First-principles data

| crystal | symmetry | functional | mean atomic volume [A^3/atom] |
|---|---|---|---|
| Cr2Cs6O7 | P2_1/c | hybrid DFT (HSE06) | 23.6 |